optB88-vdW//rev-vdW-DF2 run on CH3CH2CH3(ads) → CH3CH2CH2(ads) + H(ads) on the Co(0001) surface (remark: not checked against measurements) finished: energy change of the surface reaction, each species adsorbed on its own = 0.16 eV